DFT results

Crystal & Symmetry & Theory & Formation energy per atom [eV atom⁻¹] \\
\hline
La4O4Se3 & P-1, triclinic & r2SCAN+rVV10 & -3.15 \\